{"compound": "V_O near the interfaces of a HfO2/SiO2 bilayer on Si(110)", "system": "1.5 Å into the amorphous HfO2 from interface 2, the first interface of SiO2 with HfO2, total charge +1, reaction: H in the O vacancy → the vacancy + H on a nearby anion", "method": "HSE06 + transition-state theory with a kT/h prefactor", "remark": "one path at one site in one model; not checked against measurements", "log10 of the ZPE-corrected forward rate constant in s⁻¹ at 125 °C": -16.8, "log10 of the ZPE-corrected forward rate constant in s⁻¹ at 400 °C": -4.4, "log10 of the reverse-reaction rate per second with zero-point vibrational energy correction, 125 °C": 10.2, "log10 of the reverse-reaction rate per second with zero-point vibrational energy correction, 400 °C": 11.5}
{"compound": "O vacancy near the interface of SiO2 on the polar faces of Al0.25Ga0.75N", "system": "1.1 Å into the amorphous SiO2 from interface 2, the N face, (000-1), of Al0.25Ga0.75N against SiO2, total charge 0, reaction: Si-Si + H2 → Si-H + H-Si", "method": "RPBE + transition-state theory with a kT/h prefactor", "remark": "one path at one site in one model; not checked against measurements", "log10 of the ZPE-corrected forward rate constant in s⁻¹ at 125 °C": -19.3, "log10 of the ZPE-corrected forward rate constant in s⁻¹ at 400 °C": -5.9, "log10 of the reverse-reaction rate per second with zero-point vibrational energy correction, 125 °C": -5.5, "log10 of the reverse-reaction rate per second with zero-point vibrational energy correction, 400 °C": 2.3}
{"compound": "O vacancy close to the o-Hf0.5Zr0.5O2(100)/a-Al2O3 heterointerface", "system": "5.9 Å into the orthorhombic Hf0.5Zr0.5O2 from interface 1, total charge +1, reaction: H in the O vacancy → the vacancy + H on a nearby anion", "method": "r2SCAN + transition-state theory with a kT/h prefactor", "remark": "one path at one site in one model; not checked against measurements", "log10 of the ZPE-corrected forward rate constant in s⁻¹ at 125 °C": -24.8, "log10 of the ZPE-corrected forward rate constant in s⁻¹ at 400 °C": -9.2}
{"compound": "threefold-coordinated Ga with a dangling bond, bonded to two Sb and one O, near the interface of Al2O3 on the Ga-terminated GaSb(001) surface", "system": "0.2 Å into the GaSb from interface 1, the upper cation-terminated (001) face of GaSb against Al2O3, total charge +1, reaction: Ga-H + H on an anion → bare Ga + H2", "method": "HSE06 + transition-state theory with a kT/h prefactor", "remark": "one path at one site in one model; the reactants have a lower arrangement; not checked against measurements", "log10 of the ZPE-corrected forward rate constant in s⁻¹ at 125 °C": 9.7, "log10 of the ZPE-corrected forward rate constant in s⁻¹ at 400 °C": 11.3}
{"compound": "regular oxygen atom near the interface of amorphous SiO2 on β-phase Ga2O3(-201)", "system": "5.7 Å into the amorphous SiO2 from interface 1, total charge +1, reaction: O-H → H on another O, sought towards the channel's middle", "method": "r2SCAN + transition-state theory with a kT/h prefactor", "remark": "one path at one site in one model; not checked against measurements", "log10 of the ZPE-corrected forward rate constant in s⁻¹ at 125 °C": -0.4, "log10 of the ZPE-corrected forward rate constant in s⁻¹ at 400 °C": 5.3, "log10 of the reverse-reaction rate per second with zero-point vibrational energy correction, 125 °C": 2.2, "log10 of the reverse-reaction rate per second with zero-point vibrational energy correction, 400 °C": 6.8}
{"compound": "Si dangling bond backed by two O and one Si near the SiO2/Si(111) interface", "system": "1.4 Å into the amorphous SiO2 from interface 1, total charge 0, reaction: Si-H → bare Si + H in a nearby bond", "method": "HSE06 + transition-state theory with a kT/h prefactor", "remark": "one path at one site in one model; this method missed its lab check", "log10 of the ZPE-corrected forward rate constant in s⁻¹ at 125 °C": -30.1, "log10 of the ZPE-corrected forward rate constant in s⁻¹ at 400 °C": -12.3}
{"compound": "near-interface C dangling bond (C_3 back-bonds) at SiO2/diamond(111)", "system": "0.7 Å into the diamond from interface 1, total charge 0, reaction: C• + H2O → C-OH + H", "method": "RPBE + transition-state theory with a kT/h prefactor", "remark": "one path at one site in one model; an end point may not be fully relaxed; not checked against measurements", "log10 of the ZPE-corrected forward rate constant in s⁻¹ at 125 °C": -26.8, "log10 of the ZPE-corrected forward rate constant in s⁻¹ at 400 °C": -10.4, "log10 of the reverse-reaction rate per second with zero-point vibrational energy correction, 125 °C": 5.5, "log10 of the reverse-reaction rate per second with zero-point vibrational energy correction, 400 °C": 8.7}
{"compound": "As dangling bond, one As, one Ga and one In backbond, near the Al2O3/In0.5Ga0.5As(001) interface with As-terminated In0.5Ga0.5As", "system": "1.3 Å into the In0.5Ga0.5As from interface 1, the upper As-terminated (001) face of In0.5Ga0.5As against Al2O3, total charge 0, reaction: among the atoms of As-H + HCl, a step that breaks As-H and As-H and forms H-H", "method": "RPBE + transition-state theory with a kT/h prefactor", "remark": "one path at one site in one model; a more direct path may be much lower; not checked against measurements", "log10 of the ZPE-corrected forward rate constant in s⁻¹ at 125 °C": -7.5, "log10 of the ZPE-corrected forward rate constant in s⁻¹ at 400 °C": 1.1, "log10 of the reverse-reaction rate per second with zero-point vibrational energy correction, 125 °C": -0.8, "log10 of the reverse-reaction rate per second with zero-point vibrational energy correction, 400 °C": 5.0}
{"compound": "ordinary Al-O bond near the interface of Al2O3 with 4H-SiC(0001)", "system": "1.3 Å into the amorphous Al2O3 from interface 1, the Si face, (0001), of 4H-SiC against Al2O3, total charge 0, reaction: Al-O + H2 → Al-H + H-O", "method": "r2SCAN + transition-state theory with a kT/h prefactor", "remark": "one path at one site in one model; the bonds that change differ from those named; not checked against measurements", "log10 of the ZPE-corrected forward rate constant in s⁻¹ at 125 °C": -1.4, "log10 of the ZPE-corrected forward rate constant in s⁻¹ at 400 °C": 4.7, "log10 of the reverse-reaction rate per second with zero-point vibrational energy correction, 125 °C": 10.5, "log10 of the reverse-reaction rate per second with zero-point vibrational energy correction, 400 °C": 11.7}
{"compound": "near-interface regular Ge-Ge bond in GeO2 on Ge(001)", "system": "1.1 Å into the Ge from interface 1, total charge 0, reaction: Ge-Ge + HCl → Ge-Cl + H-Ge", "method": "RPBE + transition-state theory with a kT/h prefactor", "remark": "one path at one site in one model; may include a change elsewhere in the stack; an end point may not be fully relaxed; not checked against measurements", "log10 of the ZPE-corrected forward rate constant in s⁻¹ at 125 °C": -7.5, "log10 of the ZPE-corrected forward rate constant in s⁻¹ at 400 °C": 1.1}
{"compound": "Si3≡C• adatom over a second-layer C near the polar-face SiO2/4H-SiC interface", "system": "0.5 Å into the amorphous SiO2 from interface 1, the Si face, (0001), of 4H-SiC against SiO2, total charge +1, reaction: among the atoms of C-H + H in a bond of the channel, a step that breaks C-H, Si-C and Si-H and forms C-Si and C-H", "method": "HISS + transition-state theory with a kT/h prefactor", "remark": "one path at one site in one model; a more direct path may be much lower; the same calculation in HSE06 missed its lab check", "log10 of the ZPE-corrected forward rate constant in s⁻¹ at 125 °C": -0.9, "log10 of the ZPE-corrected forward rate constant in s⁻¹ at 400 °C": 5.0, "log10 of the reverse-reaction rate per second with zero-point vibrational energy correction, 125 °C": -33.6, "log10 of the reverse-reaction rate per second with zero-point vibrational energy correction, 400 °C": -14.4}
{"compound": "oxygen vacancy near the interface between Al2O3 and In-terminated InP(001)", "system": "5.8 Å into the amorphous Al2O3 from interface 1, the upper cation-terminated (001) face of InP against Al2O3, total charge +1, reaction: H in the O vacancy → the vacancy + H on a nearby anion", "method": "HISS + transition-state theory with a kT/h prefactor", "remark": "one path at one site in one model; not checked against measurements", "log10 of the ZPE-corrected forward rate constant in s⁻¹ at 125 °C": -17.3, "log10 of the ZPE-corrected forward rate constant in s⁻¹ at 400 °C": -4.7}
{"compound": "an O vacancy near the interface of Al2SiO5 on GaN(0001)", "system": "1.1 Å into the amorphous Al2SiO5 from interface 2, the N face, (000-1), of GaN against Al2SiO5, total charge 0, reaction: among the atoms of the O vacancy + H2, a step that breaks Al-Si and H-H and forms Al-H, Al-H, Al-H, O-Si and Si-H", "method": "r2SCAN+rVV10 + transition-state theory with a kT/h prefactor", "remark": "one path at one site in one model; a more direct path may be much lower; not checked against measurements", "log10 of the ZPE-corrected forward rate constant in s⁻¹ at 125 °C": -11.0, "log10 of the ZPE-corrected forward rate constant in s⁻¹ at 400 °C": -1.0, "log10 of the reverse-reaction rate per second with zero-point vibrational energy correction, 125 °C": -12.3, "log10 of the reverse-reaction rate per second with zero-point vibrational energy correction, 400 °C": -1.8}
{"compound": "Si-centred dangling bond with mixed Si₂Ge back-bonding near SiO2 on Si-strained Si0.75Ge0.25(110)", "system": "0.8 Å into the Si0.75Ge0.25 from interface 2, total charge 0, reaction: Si-H → bare Si + H in a nearby bond", "method": "r2SCAN + transition-state theory with a kT/h prefactor", "remark": "one path at one site in one model; more than one step, with one saddle converged; the same calculation in HSE06 missed its lab check", "log10 of the ZPE-corrected forward rate constant in s⁻¹ at 125 °C": -19.2, "log10 of the ZPE-corrected forward rate constant in s⁻¹ at 400 °C": -5.9}
{"compound": "Si DB backed by three Si atoms near the Si(001)/HfO2 interface", "system": "0.6 Å into the Si from interface 1, the upper (001) face of Si against HfO2, total charge 0, reaction: Si-F + H2O → Si-OH + HF", "method": "r2SCAN + transition-state theory with a kT/h prefactor", "remark": "one path at one site in one model; the bonds that change differ from those named; an end point may not be fully relaxed; not checked against measurements", "log10 of the ZPE-corrected forward rate constant in s⁻¹ at 125 °C": 1.4, "log10 of the ZPE-corrected forward rate constant in s⁻¹ at 400 °C": 6.3}
{"compound": "unbroken Si-N bond near the Si4O5N2-on-Si(001) interface", "system": "0.9 Å into the Si from interface 1, total charge 0, reaction: Si-N + H2O → Si-OH + H-N", "method": "r2SCAN+rVV10 + transition-state theory with a kT/h prefactor", "remark": "one path at one site in one model; an end point may not be fully relaxed; not checked against measurements", "log10 of the ZPE-corrected forward rate constant in s⁻¹ at 125 °C": -33.2, "log10 of the ZPE-corrected forward rate constant in s⁻¹ at 400 °C": -14.2, "log10 of the reverse-reaction rate per second with zero-point vibrational energy correction, 125 °C": -14.7, "log10 of the reverse-reaction rate per second with zero-point vibrational energy correction, 400 °C": -3.2}